Calculated properties

formula  case  theory  remark  bond dissociation energy D_0 [eV]
reaction TiCl4(NH3)(g) → TiCl3(NH3)(g) + Cl(g)  -  B2GP-PLYP-D3(BJ)//ωB97X-D3(BJ)  not checked against measurements  3.39
reaction Mg(CF3)Cl(g) → Mg(CF3)(g) + Cl(g)  -  PBE0-D3(BJ)//ωB97X-D3(BJ)  not checked against measurements  4.60
YH2 + NH2 dissociation channel of the isolated YH2(NH2) molecule  -  ωB97M-V//ωB97X-D3(BJ)  not checked against measurements  4.42
gas-phase dissociation GeMe2(SiH3) → GeMe(SiH3) + CH3  -  B2GP-PLYP-D3(BJ)//ωB97X-D3(BJ)  not checked against measurements  2.25
the gas-phase dissociation SiCl3(OSiH3) → SiCl2(OSiH3) + Cl  -  CCSD(T)//ωB97X-D3(BJ)  not checked against measurements  4.83
AlCl + SiH3O dissociation channel of the isolated AlCl(OSiH3) molecule  -  r²SCAN-D4//ωB97X-D3(BJ)  not checked against measurements  3.83
gas-phase dissociation MeOH → OCH3 + H  parent molecule: methanol  PBE0-D3(BJ)//ωB97X-D3(BJ)  not checked against measurements  4.19
BH2 + PH3 dissociation channel of the isolated BH2(PH3) molecule  -  B2GP-PLYP-D3(BJ)//ωB97X-D3(BJ)  not checked against measurements  1.47
reaction Nb(O)H3(g) → Nb(O)H2(g) + H(g)  -  CCSD(T)//ωB97X-D3(BJ)  not checked against measurements; some of this molecule's thresholds have a large triples correction  2.96
the gas-phase dissociation SiCl3(OPh) → SiCl2(OPh) + Cl  -  PBE0-D3(BJ)//ωB97X-D3(BJ)  not checked against measurements  4.69
gas-phase dissociation BF3(NHMe2) → BF2(NHMe2) + F  -  r²SCAN-D4//ωB97X-D3(BJ)  not checked against measurements  7.18
gas-phase dissociation MoO2Et → MoO2 + C2H5  -  PBE0-D3(BJ)//ωB97X-D3(BJ)  not checked against measurements  3.07
NH + CH dissociation channel of the isolated HCNH molecule  parent molecule: iminomethyl radical  r²SCAN-D4//ωB97X-D3(BJ)  not checked against measurements  7.13
the gas-phase dissociation Fe(C4H6)(CO) → Fe(CO) + 1,3-C4H6  ligand: butadiene  r²SCAN-D4//ωB97X-D3(BJ)  not checked against measurements; a ground state's spin is unsure  2.62
gas-phase dissociation SnH3(vinyl) → SnH3 + C2H3  -  PBE0-D3(BJ)//ωB97X-D3(BJ)  not checked against measurements  3.12
reaction InClBr2(g) → InBr2(g) + Cl(g)  -  PBE0-D3(BJ)//ωB97X-D3(BJ)  not checked against measurements  3.56
the gas-phase dissociation C2F5CH=CH2 → C2F5 + C2H3  parent molecule: 3,3,4,4,4-pentafluoro-1-butene  B2GP-PLYP-D3(BJ)//ωB97X-D3(BJ)  not checked against measurements  4.48
the gas-phase dissociation InMeF(dmp) → InMe(dmp) + F  dmp: 3-dimethylaminopropyl  PBE0-D3(BJ)//ωB97X-D3(BJ)  not checked against measurements  5.30
the gas-phase dissociation iPrCpH → iPrCp + H  parent molecule: 1-isopropylcyclopentadiene  ωB97M-V//ωB97X-D3(BJ)  not checked against measurements  3.39
gas-phase dissociation ZrCl(NMe2) → Zr(NMe2) + Cl  -  CCSD(T)//ωB97X-D3(BJ)  not checked against measurements; a ground state's spin is unsure  5.08
reaction TiClBr2(g) → TiClBr(g) + Br(g)  -  CCSD(T)//ωB97X-D3(BJ)  not checked against measurements  3.85
reaction CF3CH2OH(g) → OCH2CF3(g) + H(g)  parent molecule: 2,2,2-trifluoroethanol  PBE0-D3(BJ)//ωB97X-D3(BJ)  not checked against measurements  4.31
reaction CoHCl2(g) → CoHCl(g) + Cl(g)  -  CCSD(T)//ωB97X-D3(BJ)  not checked against measurements; spin-contaminated  2.81
reaction B(O)H(g) → BH(g) + O(g)  -  ωB97M-V//ωB97X-D3(BJ)  not checked against measurements  9.57
reaction SnF3Br(g) → SnF3(g) + Br(g)  -  r²SCAN-D4//ωB97X-D3(BJ)  not checked against measurements  3.01
gas-phase dissociation SnMeBr → SnBr + CH3  -  PBE0-D3(BJ)//ωB97X-D3(BJ)  not checked against measurements  2.29
the gas-phase dissociation ZnEt(OtBu) → Zn(OtBu) + C2H5  -  B2GP-PLYP-D3(BJ)//ωB97X-D3(BJ)  not checked against measurements  2.91
gas-phase dissociation Nb(NtBu)H → Nb(NtBu) + H  -  r²SCAN-D4//ωB97X-D3(BJ)  not checked against measurements  2.76
the gas-phase dissociation GeF(NH2)3 → GeF(NH2)2 + NH2  -  r²SCAN-D4//ωB97X-D3(BJ)  not checked against measurements  3.50
reaction SiF2Cl2(g) → SiF2Cl(g) + Cl(g)  -  ωB97M-V//ωB97X-D3(BJ)  not checked against measurements  4.99
the gas-phase dissociation HfH2Cl → HfHCl + H  -  r²SCAN-D4//ωB97X-D3(BJ)  not checked against measurements  3.21
reaction AsH2(OH)(g) → AsH(OH)(g) + H(g)  -  CCSD(T)//ωB97X-D3(BJ)  not checked against measurements  2.93